Simulation summary

Q: What does r2SCAN with HSE06 band edges give for substitutional O on the N site in orthorhombic Ca$_{3}$VN$_{3}$ [Cmcm] (site 8g at 0.19 0.62 0.25)?
A: The number of singly occupied orbitals in the +1 charge state is 0.00 and the number of singly occupied orbitals in the 0 charge state is 1.

Q: What does DFT-r2SCAN give for a (101)-oriented surface of tetragonal GdAg$_{2}$Si$_{2}$ [I4/mmm] (outermost layer half a layer of Gd, subsurface Ag)?
A: The site-projected magnetic moment of the outermost Gd atoms is 7.11 Bohr magnetons.

Q: What does DFT-HSE06 give for a random alloy of CuIn0.9Al0.1Te2 [I-42d]?
A: The energy gap to the conduction band edge at the zone-boundary point k = (0.5, 0.5, 0) is 1.50 eV.

Q: What does r2SCAN with HSE06 band edges give for substitutional Si on the Ga site in wurtzite gallium monoarsenide [P6$_{3}$mc] (in the growth that favours it most)?
A: The E$_{form}$ (E$_{F}$ at midgap) is 0.49 eV.

Q: What does r2SCAN+rVV10 give for a (001)-oriented surface of monoclinic SnSbSe$_{3}$ [P2$_{1}$/m] (outermost layer 2 Se, subsurface Sb)?
A: The outward shift δz of outer Se atoms with respect to mid-slab is 0.00 Å.

Q: What does r2SCAN with HSE06 band edges give for substitutional Bi on the Pb site in monoclinic Pb$_{2}$NbO$_{2}$(SeO$_{3}$)$_{2}$Cl [P2$_{1}$] (site 2a at 0.31 0.45 0.52, in the growth that favours it most) (remark: further charges may be stable)?
A: The E$_{form}$ (E$_{F}$ at midgap) is 0.03 eV.

Q: What does r2SCAN+rVV10 give for a random alloy of Ba$_{0.75}$Sr$_{2.25}$GeO [Pnma]?
A: The atomic volume is 26.7 Å³ per atom.

Task: estimate the r2SCAN+rVV10 result for MnIn2Se2S2 [R3m].
Answer: E$_{exfol}$ 33.6 meV Å⁻², energy of exfoliation 66 meV/atom, exfoliation energy relative to a lower-energy bulk stacking 35.8 meV Å⁻², density of states D(E$_{F}$) of the free-standing layer 0.23 per eV per atom and valence–conduction band overlap in the monolayer 0.31 eV